Compound  Case  Method  ¹⁴N isotropic hyperfine coupling constant [MHz]  ¹⁴N dipolar HFCC A_dip (A∥ = A_iso + 2A_dip) [MHz]  e²Qq/h (¹⁴N) [MHz]  net spin within the atom's Voronoi cell [electrons]
2H-AlN  B–Hf defect pair (BAl–HfAl), charge 0, spin 1/2, about C1 symmetry, nucleus: N with 4 Al at 1.89 to 1.92 Å, 3.54 Å from the atom with the most spin  DD-PBE0 on HSE06 geometries  22.3  1.24  0.33  0.050